DFT results

α-aluminum(III) oxide, antimony substituting for aluminum (SbAl), charge +2, no free-carrier scattering, 1e20 defects/cm³ by PBEsol (partly with r2SCAN force constants) + T-matrix and Boltzmann transport (remark: the same calculation in r2SCAN missed its lab check on dopants that give free carriers) => average phonon-defect scattering rate at 2 THz due to the mass difference only 1.4 ns⁻¹, average phonon-defect scattering rate at 3 THz due to the mass difference only 13 ns⁻¹, average phonon-defect scattering rate at 4 THz due to the mass difference only 140 ns⁻¹, average phonon-defect scattering rate at 6 THz due to the mass difference only 120 ns⁻¹, average phonon-defect scattering rate at 8 THz due to the mass difference only 72 ns⁻¹, average phonon-defect scattering rate at 12 THz due to the mass difference only 39 ns⁻¹
zinc-blende gallium monoarsenide in F-43m, fluorine substituting for arsenic (FAs), charge +1, spin 1/2, about Cs symmetry, nucleus: As with 4 Ga at 2.44 to 2.46 Å, 2.45 Å from the atom with the most spin, mean of 2 alike by DFT-HSE06 (remark: this charge is never the stable one; the isotropic part lacks core polarization; in a test radical the isotropic part was over 25% off the all-electron value) => A_iso(⁷⁵As) 74.8 MHz, ⁷⁵As dipolar hyperfine coupling A_dip (A∥ = A_iso + 2A_dip) 17.6 MHz
bare TiSi2(001) in the C54 phase, reaction Ru(dmpd)2 → Ru(dmpd)* + dmpd* (with further changes of bonds; Ru(dmpd)2 = bis(2,4-dimethylpentadienyl)ruthenium), 1.57 nm² cell by r2SCAN+rVV10 (remark: not checked against measurements; other bonds change too; the slab has a lower form) => E(adsorbed products) − E(separated reactants), with the surface annealed -3.52 eV
amorphous InGaZnO4 of low density (5.24 g/cm³), O atom (bonded to 2 In and 1 Zn; 3.31 Å from the defect) at an O vacancy (charge 0; the missing O was bonded to 1 Ga and 2 Zn; nearest metals Ga at 1.4 Å, Zn at 1.6 Å, Zn at 2.4 Å, Zn at 3.2 Å and In at 3.5 Å) by DFT-r2SCAN (remark: not checked against measurements; a learned potential made the glass; with the core hole its sign may differ) => O 1s binding energy shift without final-state effects, relative to the O average in the defect-free film 0.12 eV, initial-state chemical shift of the O 1s XPS binding energy from the same atom's defect-free value 0.29 eV
β-Si3N4(0001) functionalized with NH2 at 6.0/nm² and NH at 6.0/nm², band of the antisymmetric C-H stretch of CH3 bonded to N (the higher in wavenumber of 2 such; 3 modes per cell) at the reacting site after the step N-H* + SiMe2(NMe2)2 → N-SiMe(NMe2)2* + CH4, 1.5 nm² cell by DFT-PBEsol (remark: the product may have lower forms) => average length of the stretching bonds 1.103 Å
C (carbon) in Fd-3m, cleavage along the (100) plane, cut between atomic planes 0.89 Å apart by DFT-r2SCAN (remark: on a k-mesh that may miss the band edges) => calculated bandgap at a rigid opening displacement of 0.15 Å 4.01 eV, calculated bandgap at a rigid opening displacement of 0.3 Å 3.09 eV, calculated bandgap at a rigid opening displacement of 0.45 Å 1.74 eV, calculated bandgap at a rigid opening displacement of 0.56 Å 0.66 eV, calculated bandgap at a rigid opening displacement of 0.6 Å 0.25 eV, calculated bandgap at a rigid opening displacement of 0.8 Å 0.00 eV
the reaction SiOC(CH3)(CHC(CH3)(O))* → acac* + Si* on Si-terminated NiSi2(111), acac: acetylacetonate by r2SCAN+rVV10//rev-vdW-DF2 (remark: not checked against measurements) => surface reaction energy ΔE, each adsorbate in its own cell 0.31 eV
the reaction MoO2Br2* → MoO2Br* + Br* on Mo(110) precovered with 10.7 NH per nm², 1.12 nm² cell by harmonic transition-state theory on rev-vdW-DF2 (remark: this method missed its lab check on clean surfaces' barriers; the layer rearranges into a higher form than its reference, and a lower one may exist; the barrier may be far too high, as the path may not begin at the reactant's lowest pose; the saddle has no imaginary mode on a rigid slab; may be too fast, as any rise to the separated fragments isn't counted) => 200 °C forward rate constant, log10(k/s⁻¹) 3.0, 300 °C forward rate constant, log10(k/s⁻¹) 4.5, 400 °C forward rate constant, log10(k/s⁻¹) 5.6
rock-salt magnesium monoxide, rhodium substituting for magnesium (RhMg), charge +1, no free-carrier scattering, 1e20 defects/cm³ by r2SCAN + T-matrix and Boltzmann transport (remark: this method missed its lab check on dopants that give free carriers; the defect's scattering is probably a little low) => phonon thermal conductivity degradation (T = 300 K) 22 %, additional thermal resistivity at 300 K 5.4 m K/kW
near-interface oxygen vacancy in a-HfO2/a-In3GaZn2O8, 0.5 Å into the amorphous In3GaZn2O8 from interface 1, total charge 0, reaction: the O vacancy + H2 → 2 H on its cations by DFT-r2SCAN (remark: one path at one site in one model; not checked against measurements) => forward activation energy 1.01 eV, reverse activation energy 0.96 eV, energy difference between final and initial states, E_f − E_i 0.05 eV
the gas-phase reaction Si(CH3)3(N(CH3)2) + SiH3NHSiH3 → Si(CH3)3(N(SiH3)2) + HN(CH3)2, second reactant: a molecular model of an imide bridge; surface modeled: silicon nitride by PW6B95-D3(BJ)//ωB97X-D3(BJ) (remark: not checked against measurements) => enthalpy barrier at 298 K with respect to the free reactants on the singlet potential energy surface 95.1 kJ mol⁻¹
electron-induced loss of a singly charged iodine cation from gas-phase NOI leaving neutral NO and 2 free electrons by r2SCAN-D4//ωB97X-D3(BJ) (remark: not checked against measurements) => minimum energy thermochemically required for the reaction at 0 K 11.38 eV
Co3 Ga16 Y4 in P4/mmm, r2SCAN structure by r2SCAN + Boltzmann transport with a constant relaxation time (remark: this method missed its lab check on Hall coefficients for a constant mean free path; so anisotropic that a polycrystal's value can lie far from the mean) => ordinary R_H at 295 K (H ∥ a, low-field limit, negative if electron-like) -14.1 ×10⁻¹⁰ m³/C, weak-field ordinary Hall constant at 295 K for a c-axis field (positive if hole-like) 2.41 ×10⁻¹⁰ m³/C, ordinary Hall effect (OHE) coefficient averaged over orientations at 295 K (weak field, negative for electrons) -8.59 ×10⁻¹⁰ m³/C
As2 Ba1 Pd2 in I4/mmm, r2SCAN structure by r2SCAN with spin–orbit coupling + Boltzmann transport with a constant mean free path (remark: not checked against measurements) => orbital contribution to the transverse MR ratio (3-axis avg., B·λ = 100 T·nm) 4.5 %, orbital contribution to the transverse MR ratio (3-axis avg., B·λ = 1000 T·nm) 70 %, longitudinal orbital magnetoresistance Δρ/ρ at Bℓ = 100 T nm, averaged over three axes 1.5 %, longitudinal orbital magnetoresistance Δρ/ρ at Bℓ = 1000 T nm, averaged over three axes 22 %
wurtzite gallium mononitride, fluorine substituting for nitrogen complexed with a gallium vacancy defect (FN–VGa), net spin 1 μB at charge +2 and 2 μB at charge +1 by DFT-HSE06 (remark: the spin is unsure; may be a broken-symmetry spin state; such energies were too low in their lab check) => vertical emission energy for radiative capture of an electron by the defect in charge state +2 2.25 eV, Franck-Condon photoionization energy for hole release from charge +2 0.96 eV
amorphous In-Zn oxide (In:Zn = 2:1), In atom (neighbours O at 2.02, 2.06, 2.07 and 2.09 Å; nearest metal Zn at 3.16 Å; 2.63 Å from the defect) at an O vacancy (charge +1; the missing O was bonded to 2 In and 2 Zn; nearest metals In at 1.8 Å, Zn at 2.3 Å, Zn at 2.6 Å, In at 2.6 Å and Zn at 3.3 Å) by DFT-r2SCAN (remark: a learned potential made the glass; it may ionize in a larger cell; this form is never the stable one in HSE06) => N_s↑ − N_s↓ in the atom's PAW sphere -0.001 electrons, p spin population ρ_p inside the atom's PAW sphere -0.002 electrons, d-orbital spin population in the atom's PAW sphere 0.000 electrons
amorphous SiO2 with 4.1 OH/nm², MoCl5 adsorbed on a full inhibitor layer of (dimethylamino)trimethylsilane (bound by SiMe3(NMe2) + H* → SiC3H9* + C2H7N; 2.8 per nm²), 1.45 nm² cell, gas at 10 Pa by transition-state theory on HSE06-D3(BJ)//r2SCAN+rVV10 (remark: not checked against measurements; one patch of a glass that a learned potential made; the slab has a lower form; with estimated vibrations) => log10 of the equilibrium site occupancy (fraction of sites) by the intact molecule at 400 °C, neglecting reactions -8.1
a-InGaZnO (In:Ga:Zn = 2:1:1), O atom (neighbours Ga at 1.87 Å (which has 5 O), Ga at 1.89 Å (4 O), In at 2.12 Å (5 O)), defect-free, quenched sample 2 by r2SCAN ΔSCF (remark: not checked against measurements; a learned potential made the glass) => ΔBE(O 1s) relative to the O mean in the defect-free film 0.25 eV
transition state of the gas-phase reaction MoOF4 + Si(OH)2(OSiH3)2 → Mo(OSi(OH)(OSiH3)2)(OH)F4, singlet path; second reactant: a molecular model of a geminal silanol; surface modeled: silica by ωB97X-D3(BJ) => r(H–O) for the bond being broken 1.31 Å, Mayer bond order of the breaking H–O bond 0.31, d(Mo–O) of the forming bond 2.04 Å, Mayer bond order of the incipient Mo···O bond 0.69, d(H–O) of the forming bond 1.15 Å, Mayer bond order of the incipient H···O bond 0.56
the aqueous cleavage of the B-O bond of B(OH)2-OSi(OH)3 (a cluster model of borosilicate glass) by OH⁻ with N(CH3)4⁺, 3 further explicit waters, etchant at 1 mol/L, its parts already together, associative path by ωB97M-V/SMD//B3LYP-D4 (remark: this method missed its lab check) => reactant complex (RC) electronic energy relative to infinitely separated reactants -100.1 kJ mol⁻¹, electronic energy of TS1 (B–O bond formation and H transfer) relative to the separated reactants -77.3 kJ mol⁻¹, E_el(adduct intermediate) − E_el(separated reactants) -115.3 kJ mol⁻¹, ΔE(TS2, B–O cleavage) relative to separated reactants -74.4 kJ mol⁻¹, ΔE_el(separated reactants → product complex) -101.9 kJ mol⁻¹
Cl-covered Si(001)-2×1, reaction PH3(g) + Cl* → PH2* + HCl(g) (exchange with a surface group; the two bonds swap partners) at a surface Ge atom next to Ge, 2.36 nm² cell by HSE06-D3(BJ)//r2SCAN+rVV10 (remark: not checked against measurements; includes a rearrangement after desorption) => desorption energy of the gas-phase product -0.26 eV
the Σ87 (11 -7 2)[11-2] symmetric tilt grain boundary in bcc Ta by DFT-r2SCAN (remark: not checked against measurements; may depend on the cell's size) => work of separation (W_sep) 4.08 J/m2
amorphous In-Zn-O with In:Zn = 1:3, O atom (bonded to 4 Zn at 1.91 to 2.04 Å), defect-free, quenched sample 1 by HSE06 on r2SCAN geometries (remark: such values missed their lab check; a learned potential made the glass; the sign means little, as η is near 1) => C_Q (e²qQ/h) of ¹⁷O 2.10 MHz
nitrogen substituting for oxygen in amorphous indium gallium zinc oxide (In:Ga:Zn = 1:1:2), mean over 4 sites with 2 Ga + 1 Zn around the replaced O by DFT-HSE06 (remark: a learned potential made the glass; not checked against measurements, and a related check on crystals missed; the RPA puts such levels lower in energy) => charge-state transition level (+/−) under the CBM 0.94 eV
AlCl3 on θ-TaN(0001) capped by one full layer of NH standing in for the next N layer, coverage 1.12 per nm², intact by r2SCAN+rVV10 (remark: an idealized termination; a bond of the surface opens) => minimum Al-N distance between adsorbate Al and surface N 1.85 Å, shortest hydrogen bond donated by surface N-H groups, H···Cl distance 2.33 Å, largest change in d(Al–Cl) from the free to the adsorbed molecule 0.115 Å
gas-phase dissociative ionization e⁻ + i-C3F7CN → CF3CF(CF2)CN + F⁺ + 2 e⁻, parent molecule: heptafluoroisobutyronitrile by r2SCAN-D4//ωB97X-D3(BJ) => minimum energy thermochemically required for the reaction at 0 K 22.66 eV
unsupported (101) nanosheet comprising 8 cationic layers of orthorhombic Pca21-Hf0.5Zr0.5O2, polar axis c, Hf and Zr in alternate planes, at -1.5% biaxial strain, bare, faces named by its polarization as cut by LDA on r2SCAN+rVV10 geometries (remark: not checked against measurements) => energy of the corresponding bulk at the same strain with respect to unstrained monoclinic (P21/c) bulk 41.4 meV per cation
tetragonal P42/nmc HfO2 containing 12.5 substitutional Si atoms per 100 cation sites (dopants successively filling adjacent cation sheets normal to the polar phase's [100] direction), stress-free, Hf28Si4O64 cell by DFT-r2SCAN (remark: the same calculation in r2SCAN+rVV10 missed its lab check; the tetragonal cell is distorted, and is tetragonal only on average) => energy relative to the polar orthorhombic Pca2_1 phase -34.0 meV per formula unit
amorphous In-Ga-Zn oxide (In:Ga:Zn = 4:2:3), O atom (bonded to 4 In at 2.11 to 2.42 Å), defect-free, quenched sample 6 by HSE06 on r2SCAN geometries (remark: such values missed their lab check; a learned potential made the glass) => C_Q (e²qQ/h) of ¹⁷O -2.82 MHz
the reaction CH2CCCCH2* → CH2CC* + CH2C* on Sc/Si-terminated ScSi(010) (axes c < a < b) by r2SCAN+rVV10//rev-vdW-DF2 (remark: not checked against measurements) => surface reaction energy ΔE, each adsorbate in its own cell 0.29 eV
wurtzite GaN with Mg on 4.17% of the cation sites and Nb on 2.08% of the cation sites, stress-free, one quasi-random Ga45Mg2NbN48 cell, single domain by DFT (LDA) (remark: not checked against measurements) => 33 component of the piezoelectric stress tensor e 0.90 C/m2, 31 component of the piezoelectric stress tensor e -0.47 C/m2, 15 component of the piezoelectric stress tensor e -0.31 C/m2, thin-film piezoelectric stress constant e31,f (clamped) -0.71 C/m2
the reaction Al(Me-amd)Cl* → AlCl* + Me-amd* on Al-terminated RuAl(100), Me-amd: N,N'-dimethylacetamidinate by harmonic transition-state theory on RPBE//rev-vdW-DF2 => 200 °C forward rate constant, log10(k/s⁻¹) 10.7, 300 °C forward rate constant, log10(k/s⁻¹) 11.4, 400 °C forward rate constant, log10(k/s⁻¹) 11.8, log10 of the reverse rate coefficient in s⁻¹ per surface site at 300 °C, for unit coverages of the reacting species 8.5